Computed values

formula  space group  theory  remark  electron effective mass [m0]
MgAg2TiSe4  I-4  r²SCAN+D3(BJ)  doubtful  1.10
C10H15N3O8  P1, No. 1  r²SCAN+D3(BJ)  doubtful  5.13